Computed values

At the rev-vdW-DF2 level, the band of the O-H stretch of weakly hydrogen-bonded OH bonded to two Al (one mode per cell) at the reacting site after the step O-H* + Hf(MeCp)2Me(OMe) → O-Hf(MeCp)2(OMe)* + CH4 on hydroxylated alpha-Al2O3 (0001) carrying 15.3 × 10¹⁴ bridging OH/cm² (1.4 nm² cell) (remark: not checked against measurements; the product may have lower forms) shows a surface-normal component of the infrared intensity per cell of 22 km/mol.
At the RPBE on r2SCAN geometries level, the recoil ejection of MoF3S from the surface of monolayer of MoS2, then modified (added F: 2.9 per nm²) (kick along the outward normal to the group MoF3S as a whole, which has 1 Mo-S bond to the surface and whose Mo lies 1.57 Å below the highest atom, 1.40 nm² cell at 0 K) (remark: not checked against measurements) shows a frozen-fragment dissociation energy for loss of neutral MoF3S of 1.44 eV.
According to r²SCAN, substitutional Zn on the Zr site in rock-salt zirconium mononitride [Fm-3m] (remark: not checked against measurements) has a rate of change of formation energy with (001) in-plane biaxial tensile strain of 66 meV/% and a dE_f/dε (uniaxial stress ∥ [100], tensile ε > 0) of 27 meV/%.
According to rev-vdW-DF2, Mo(N(CH3)2)4* → Mo(CH3NCH2)(N(CH3)2)3* + H* on Mo(321) with 6.6 CO nm⁻² preadsorbed (1.67 nm² cell) (remark: this method missed its lab check on clean surfaces' barriers) has a saddle-point energy with respect to the gaseous reactant of -2.39 eV and a change in apparent activation energy relative to the clean surface, both measured from the gas phase of 1.44 eV.
According to r²SCAN, an In atom (bonded to 6 O; 2.87 Å from the defect) at an O vacancy with one H 3.1 Å away (charge -1; as H on metal; the missing O was bonded to 3 In; the metals nearest to the vacant site are In at 1.5 Å, In at 2.1 Å, In at 2.4 Å, Zn at 2.4 Å and In at 3.6 Å) in a-In-Zn-O (cation ratio In:Zn = 2:1) (remark: such values missed their lab check, which had only other elements; a learned potential made the glass; it may ionize in a larger cell; metals trap two of the electrons, and in HSE06 such forms are almost never as stable as charge +1; includes a lasting rearrangement of the glass) has a ¹¹⁵In quadrupole coupling C_Q (eQV_zz/h) of -147 MHz and an asymmetry η_Q of the quadrupole coupling tensor of 0.68.
At the r²SCAN level, an In atom (bonded to 6 O; 2.65 Å from the defect) at interstitial H (charge +1; as a hydroxyl; nearest metals In at 2.6 Å, Zn at 2.7 Å, In at 2.8 Å, In at 2.8 Å and Ga at 2.9 Å) in amorphous mixed oxide of indium, gallium and zinc in the atomic proportions 5:1:6 (remark: not checked against measurements; a learned potential made the glass; without the cell's charged background, about 0.2 eV higher per unit of positive charge; with the core hole its sign may differ) shows an initial-state contribution to the In 1s binding energy shift from the average over In atoms in the defect-free film of 0.17 eV and an initial-state ΔBE(In 1s) vs. the same atom without the defect of 0.16 eV.
According to r2SCAN+rVV10, Pt_3 on single-layer MoTe2 (lowest flat-lying form) has a shortest Pt-Pt bond length in the cluster of 2.76 Å, a d_min to surface Te of 2.52 Å, a cluster net charge from Bader analysis of -1.13 e, a μ_spin(cluster), Hirshfeld of 0.0 μB and a cluster adhesion energy referenced to the unrelaxed gas-phase cluster in its supported shape (positive means bound) of 5.71 eV.
At the PBEsol ΔSCF on r2SCAN+rVV10 geometries level, a Ru atom (bonded to 4 O, and to N of the surface) of intact adsorbed RuO4 on adsorbate-free cubic-phase TaN(100) with structural distortion (coverage 0.65 per nm²) (remark: its lab check passed, but had no case like this; the thin slab distorts; the surface is metastable, as it has a lower form; partly dissociated, with a bond stretched by over 18%; may be in another magnetic state; the slab is probably too thin, so it may be 0.4 eV off; its calibration, in a metal, may not carry over; a bond of the surface opens; less sure for a transition metal in a compound) shows a Ru 3d5/2 core-level binding energy relative to E_F (calibrated against one experimental peak) of 279.61 eV.
According to HSE06 on r2SCAN geometries, α-phase Ga2O3 (space group R-3c) with 6.25% of the Ga atoms replaced by Ge (2.6×10²¹ cm⁻³) (periodic array of neutral dopants, at the undoped r2SCAN lattice, no spin-orbit coupling) (remark: this method missed its lab check) has an E_F relative to the VB edge of 6.063 eV, an optical (conductivity) effective mass of electrons of 0.491 m0 and a bare plasma energy of 2.70 eV.
According to B3LYP-D4/C-PCM with 12 explicit outer waters, the aqueous [Fe(C3H3O4)(H2O)5]⁺ ion (octahedral, quintet, ligand bound by 1 carboxyl O, protonated at carboxyl O; ligand, in any protonation state: malonate) has a Fe–O(ligand carboxyl) bond distance (mean) of 2.085 Å, a Fe–water bond distance (avg.) of 2.181 Å, a hydrogen-bond number N_HB (donor: solute, acceptor: outer waters) of 9 and a total number of HBs accepted from the outer solvating waters of 5.
At the ωB97M-V/SMD//B3LYP-D4 level, the aqueous-phase attack of the H2F3⁻ ion that cleaves the Si–N bond of Si(NH2)(OH)2-N(SiH3)2 (a cluster representing silicon nitride) (3 further explicit waters, etchant at 1 mol/L, associative path) (remark: this method missed its lab check; probably overstates the barrier, as another protonated group would leave first; ωB97M-V's Si-N barriers are far below those from measured etch rates) shows an in vacuo electronic energy contribution to the free energy of activation at 25 °C of 39.2 kJ mol⁻¹, a solvation part of ΔG_act (continuum model, T = 25 °C) of -2.4 kJ mol⁻¹, a ΔZPE‡ at 25 °C of -10.0 kJ mol⁻¹, a thermal enthalpy part of the Gibbs energy barrier at 25 °C of -4.5 kJ mol⁻¹ and a contribution of the entropy of activation to ΔG‡ at 25 °C (−TΔS‡) of 10.1 kJ mol⁻¹.
According to RPBE on rescaled r2SCAN geometries, cleavage through a sheet of Al on Ti sites in the (100) plane of titanium mononitride [Fm-3m] (2.79 Al per nm² or 1 per 4 primitive cells of the plane, neutral cell, cut between atomic planes 2.12 Å apart, with Ti and N outermost on both sides) (remark: not checked against measurements) has a change in relaxed ideal work of fracture per Al atom (energy at the new surface minus that in the bulk, negative if embrittling) of 0.22 eV, a change in relaxed work of separation ΔW_sep/W_sep,0 relative to the pure crystal of 4.7 % and a relaxed work of separation W_sep (both surfaces combined) of 2.14 J/m².
According to r²SCAN, an O atom (bonded to 3 Ga; 3.56 Å from the defect) at interstitial H (charge +1; as a hydroxyl; nearest metals Ga at 2.5 Å, Ga at 2.7 Å, Ga at 2.7 Å, In at 2.7 Å and Ga at 3.3 Å) in a-In-Ga-O (cation ratio In:Ga = 1:2) (remark: such values missed their lab check; a learned potential made the glass) has a ¹⁷O NMR quadrupolar coupling parameter C_Q of 6.63 MHz and an asymmetry η_Q of the quadrupole coupling tensor of 0.40.
At the GGA-PBEsol level, the band of the symmetric N-H stretch of weakly hydrogen-bonded NH2 bonded to Hf and Si (2 modes per cell) at the reacting site after the step N-H* + N-HfCl3* → (N)2HfCl2* + HCl (earlier: HfCl4 binds at N-H and loses Cl as HCl) on β-phase Si3N4 (0001) surface with areal densities of 6.0 NH2/nm² and 6.0 NH/nm² (1.5 nm² cell) (remark: not checked against measurements; another conformer than in r2SCAN+rVV10; the product may have lower forms; rough, from few k-points) shows an infrared intensity per cell, sum of the two in-plane polarizations of 1100 km/mol.
According to transition-state theory on r2SCAN+rVV10, the reaction La-O + H2S → La-SH + H-O of one molecule with one La-O bond in a-La2Si2O7 (at one 2.41 Å bond picked for a low transition state, with the attacked La bonded to 7 O, and the leaving O to 1 Si and 2 La at angles of 97° and 121° to the bond) (remark: not checked against measurements; a learned potential made the glass; other bonds change too; the search is unsure in glasses with a metal; includes the molecule's move from another atom, where it may react more easily; the attacked bond doesn't fully break; no tunnelling or back reaction) has a log10 of the reaction rate constant k in s⁻¹ at 400 °C, starting from the molecular precursor state beside the bond of 12.1 and a log10 of the reaction rate constant k in s⁻¹ at 900 °C, starting from the molecular precursor state beside the bond of 12.3.
According to DD-r2SCAN, substitutional F on the O site in hexagonal lanthana [P-3m1] (on the O site with 6 La neighbours at a mean 2.73 Å, net spin 0 μB at charge +1 and 1 μB at charge 0) (remark: such values missed their lab check) has a Franck-Condon photoionization energy for electron release from charge 0 of 1.58 eV.
According to r2SCAN ΔSCF on HSE06 geometries, an N atom (bonded to 1 N at 1.26 Å and 2 Ga at 2.02 to 2.08 Å; 1.6 Å from the defect's centre; 5.7 Å into the GaN from the interface at the N face (000-1) of GaN) at a Ga vacancy (charge +3; 4.2 Å into the GaN from the interface at the N face (000-1) of GaN) in a stack of GaN(0001)–Al2O3 interface structure (remark: atoms' shifts narrowly missed their lab check; one small model of the interface; the glass has partly ordered; atoms move off their sites; not converged with the cell's size) has a XPS binding-energy shift of N 1s from the same atom's defect-free value of 2.50 eV.
At the harmonic transition-state theory on rev-vdW-DF2 level, the dissociation of adsorbed Hf(NH3)I4 into adsorbed Hf(NH3)I3 and I on the Hf/N-terminated HfN(100) surface (remark: this method missed its lab check on barriers) shows a log10 of the rate constant of the forward reaction in s⁻¹ at 200 °C of 7.4, a log10 of the rate constant of the forward reaction in s⁻¹ at 300 °C of 8.3, a log10 of the rate constant of the forward reaction in s⁻¹ at 400 °C of 8.9 and a log10 of the backward rate constant in site⁻¹ s⁻¹ at 300 °C and unit coverages of 11.3.
At the HSE level, Co on Si's site in Si2N2O [Cmc21] (charge -2, spin 3/2, about C1 symmetry, nucleus: N with 2 Si at 1.65 Å and 1 Co at 1.96 Å, 1.96 Å from the atom with the most spin, the lower in isotropic coupling's size of 2 such) shows a principal component of A(¹⁴N) with the smallest absolute value of 3.42 MHz, a ¹⁴N principal hyperfine coupling constant (middle by magnitude) of 4.21 MHz, a largest-magnitude principal component of the nitrogen-14 hyperfine interaction of 6.14 MHz and a core-polarization contribution to the ¹⁴N isotropic hyperfine coupling constant of -0.64 MHz.
According to PBEsol on r2SCAN geometries, an P atom dissolved interstitially in amorphous Ni60Nb40 (relaxed from the largest voids, mean over sites) (remark: the same calculation in r2SCAN missed its lab check; a learned potential made the glass; single hops understate the barrier to diffusion) has a migration barrier of the lowest-energy single hop, relative to its starting site of 1.11 eV.
At the r²SCAN level, an O atom (bonded to 4 In; 3.64 Å from the defect) at interstitial H (charge +1; as a hydroxyl; nearest metals In at 2.8 Å, Zn at 2.8 Å, In at 2.9 Å, Ga at 3.4 Å and In at 3.7 Å) in amorphous mixed oxide of indium, gallium and zinc in the atomic proportions 10:1:1 (remark: not checked against measurements; a learned potential made the glass; includes a lasting rearrangement of the glass; without the cell's charged background, about 0.2 eV higher per unit of positive charge; with the core hole its sign may differ) shows an initial-state contribution to the O 1s binding energy shift from the average over O atoms in the defect-free film of 0.00 eV and an initial-state ΔBE(O 1s) vs. the same atom without the defect of 0.26 eV.
At the PBEsol ΔSCF on r2SCAN+rVV10 geometries level, a surface Hf atom (bonded to 4 O, 2 F and H; 1.1 Å below the adsorbate-free surface's top heavy atom) beside intact adsorbed Si2H6 on monoclinic HfO2 with a fluorinated (001) face carrying bridging fluorine at an areal density of 7.6 nm⁻² (coverage 0.95 per nm²) (remark: its lab check passed, but had no case like this; one of several forms of this termination; the surface is metastable, as it has a lower form; its calibration, in a metal, may not carry over; less sure for a transition metal in a compound) shows a binding energy E_b of the hafnium 4f7/2 level with respect to the vacuum level of the surface without adsorbates (calibrated to one measured line) of 22.23 eV.
At the PBEsol ΔSCF on r2SCAN+rVV10 geometries level, a surface Pd atom (bonded to 9 Pd, and to Hf of the adsorbate; level with the adsorbate-free surface's top heavy atom; one of 2 alike) beside intact adsorbed Hf(NMe2)4 on clean (111) surface of palladium (coverage 0.95 per nm²) (remark: its lab check passed, but had no case like this) shows a Pd 3d5/2 core-level binding energy relative to E_F (calibrated against one experimental peak) of 335.25 eV and a ΔE_B(Pd 3d5/2) relative to the substrate line of 0.17 eV.
According to HSE06 ΔSCF on r2SCAN+rVV10 geometries, a Cl atom (bonded to Zr, and to Ga of the surface; one of 4 alike) of intact adsorbed ZrCl4 on clean GaN(10-10) (coverage 1.01 per nm²) (remark: not checked against measurements) has a ΔBE(Cl 2p3/2) vs. Cl bonded to Zr in ZrCl4(g) of -1.92 eV.
According to RPBE on r2SCAN geometries, Ti hopping between interstitial positions in diniobium nitride [P-31m] (remark: not checked against measurements) has a barrier to migration parallel to the (001) plane of 0.63 eV, a migration barrier in all three dimensions of 0.63 eV and a transition-state solution energy of Ti, highest saddle, vs. elemental bulk Ti of 6.54 eV.
At the LAK on r2SCAN geometries level, an O atom (bonded to 1 In, 1 Ga and 1 Zn; 3.87 Å from the defect) at interstitial H (charge -1; as H on metal; nearest metals In at 1.8 Å, In at 1.9 Å, In at 3.1 Å, In at 3.3 Å and Ga at 3.4 Å) in amorphous mixed oxide of indium, gallium and zinc in the atomic proportions 3:1:1 (remark: such values missed their lab check; a learned potential made the glass; usually not the lowest form at this charge) shows a ¹⁷O NMR quadrupolar coupling parameter C_Q of 3.93 MHz.
According to HSE06 on r2SCAN geometries, an extra Ir atom in OSG (SiCOH) in which one quarter of the bridges are CH2 (charge +1, Fermi level at mid-gap, mean over cells' lowest sites) (remark: not checked against measurements; the glass is a bond-switching model) has a solution energy referenced to the isolated Ir atom of -2.41 eV.
At the TASK level, a Ga vacancy near the interface of Al2O3 on the Ga-terminated surface of GaAs(001) (9.0 Å into the GaAs from interface 2, the lower cation-terminated (001) face of GaAs against Al2O3, at a site bonded to 4 As) (remark: one site in one model; the defect moves or rebonds away from this site; not converged with the cell's size; the same calculation in HSE06 missed its lab check) shows an effective correlation energy U_eff at charge state 0 of -1.39 eV and an effective correlation energy U_eff at charge state -1 of 0.86 eV.
According to r2SCAN on HSE06 geometries, the F–Nb complex (F_O–Nb_Zr) in baddeleyite (zirconium dioxide) (charge +1, spin 1/2, on the O site with 3 Zr at a mean 2.09 Å, about C1 symmetry) has a total net spin on fluorine atoms of 0.03 electrons, a total net spin on niobium atoms of 0.76 electrons, a total net spin on oxygen atoms of 0.16 electrons and a total net spin on zirconium atoms of 0.05 electrons.
At the RPBE//rev-vdW-DF2 level, the reaction Ru(cod)(CO)3* → Ru(cod)(CO)2* + CO* on Ru(0001) precovered with 1.3 cod per nm² (1.59 nm² cell, cod: 1,5-cyclooctadiene) (remark: an adsorbed state may be short-lived; no saddle, as the path falls straight to the products; the top lies below the separated reactants or products) shows a maximum energy along the proposed reaction path, relative to the adsorbed reactant of -0.14 eV.
According to r²SCAN, the Ca–Si complex (Ca_La–Si_Al) in rhombohedral LAO (charge 0, atom: O with 1 Si at 1.80 Å, 1 Al at 1.98 Å, 3 La at 2.52 to 2.84 Å and 1 Ca at 2.72 Å, 1.8 Å from the defect) has a ground-state Bader charge of O of -1.57 e and a Δq_Bader(O) relative to the pristine bulk of -0.02 e.
At the HISS level, interstitial O near the a-La2O3/a-SiO2 interface (4.8 Å into the amorphous SiO2 from interface 2, bonded to 1 O + 1 Si at charge 0, bonded to 2 Si at charge -2) (remark: one site in one model; shallow levels aren't counted; includes a wider rearrangement of the stack; the defect moves or rebonds away from this site; its depth differs with its charge) shows an equilibrium trap charge state with E_F at E_v of a-La2O3 of 0.00 e and a defect charge state with the Fermi level at the conduction band edge of amorphous La2O3 of -2 e.